Simulation summary

Compound  System  Method  Remark  VBM depth below vacuum [eV]
ZrTe (zirconium telluride)  V$_{Zr}$ (q = 0) center in a sheet, 36-atom simulation cell  HSE06  doubtful  3.96